Calculated properties

tetragonal LiCu₇Zn₁₆Al₈S₃₂ in I4̄2m, no. 121
functional: B3LYP
mean atomic volume: 20 Å^3/atom